Computed values

We ran r2SCAN with HSE06 band edges on Cl on O's site in ScTaO4 (space group Pnc2) (site 4c at 0.19 0.21 0.29) (remark: further charges may be stable) and found that its lower limit of the Huang-Rhys parameter for hole capture at q = 0 is 10.1.